DFT results

Formula  Space group  Case  Theory  Remark  Magnetization M [μB per atom]  experiment
FeCr2Se4  Fd-3m  -  DFT (r2SCAN)  -  0.29  -
potassium hexafluoromolybdate(III) (K$_{3}$MoF$_{6}$)  Fm$\bar{3}$m, No. 225  at 10 GPa  HSE06@PBE  -  0.30  -
cubic SrRuO3  Pm-3m  -  DFT (r2SCAN)  -  0.41  SrRuO3 (orthorhombic perovskite, Pnma): saturation moment per atom 0.28 μB
PtCoFeMn  Pmm2, No. 25  -  SCAN  -  0.20  -
CaMgMn  Pnma  -  DFT-PBE  -  1.27  -
NiFe$_{3}$O$_{4}$  Pmmm, No. 47  +1% biaxial strain parallel to (001)  DFT (LDA)  doubtful  1.72  -
NiFeMn$_{4}$B$_{4}$  C2/m, No. 12  -  DFT-PBEsol  doubtful  0.77  -
L10 PdNi  -  +2.4% shear deformation between [100] and [001]  DFT-PBEsol  -  0.53  -
Ni$_{7}$Pd  C2/m, No. 12  -  DFT (LDA)  -  0.57  -
ilmenite-type SnMnO3  R-3  at 5 GPa  revPBE  -  0.00  -
PtFe$_{2}$Mn  Pmm2, No. 25  -  DFT-PBE  -  2.29  -
VMoS4  P-6m2  on the lattice of TaMoS4  PBE+D3(BJ)  -  0.14  -
Fe2Co4InAl  R-3m  -  WC  -  1.26  -
HfV  P-6m2  -  vdW-DF-cx  -  0.54  -
FeWB  Fmmm, No. 69  -  DFT-PBE  -  0.00  -
Ruddlesden–Popper potassium tetrafluoronickelate(II)  -  +3.38% shear deformation between [100] and [001]  PW91  -  0.00  -
NiCo$_{5}$Fe$_{6}$  Pmmm, No. 47  -  DFT-PBEsol  -  2.14  -
PdCo  Pmm2, No. 25  alternating spin-up and spin-down (010) planes  SCAN  -  0.04  PdCo (phase not stated): saturation moment per atom 1.16 μB
Ni$_{3}$PtCo$_{3}$Fe  P4mm, No. 99  uniaxially strained by +2% along [001]  DFT (r2SCAN)  -  1.43  -
Zr$_{2}$NdNaO$_{6}$  Fm$\bar{3}$m, No. 225  at 15 GPa  DFT-PBE  -  0.30  -
CoMnLa$_{2}$Si$_{2}$  P$\bar{4}$m2, No. 115  -  PW91  -  0.16  -
BiRuSc$_{2}$O$_{6}$  R3, No. 146  +0.75% biaxial strain parallel to (0001)  DFT-PBEsol  doubtful: the smearing may have much effect on the result  0.10  -
cobalt metastannate (CoSnO$_{3}$)  R$\bar{3}$, No. 148  -  DFT-PBEsol  -  0.00  -
Ni$_{2}$BaAs$_{2}$O$_{8}$  R$\bar{3}$, No. 148  -  TPSS  -  0.00  -